Computed values

interstitial Ta in a-SiCN:H with 39 at.% H, charge state +1, averaged over the lowest-energy site in each cell / r2SCAN (remark: this method missed its lab check; the glass is a bond-switching model) / shortest Ta–X distance (X = any atom) 1.82 Å
Si (Fd-3m), substitutional Ta on the Si site at a perfect screw dislocation, Burgers vector 1/2⟨110⟩, line along ⟨110⟩, core structure: glide set, reconstructed with a double period, one defect per 15.4 Å of line / r2SCAN / Ta nearest-neighbour distance at the dislocation core (q = 0) 2.45 Å / Löwdin atomic charge of Ta at the dislocation core (defect charge state 0) 0.42 e / Hirshfeld magnetic moment of Ta at the dislocation core in charge state 0 0.49 Bohr magnetons / distance r from the core center, most stable site, charge state 0 1.0 Å / excess Voronoi cell volume in the defect-free core at its preferred segregation site (charge state 0) 4.5 %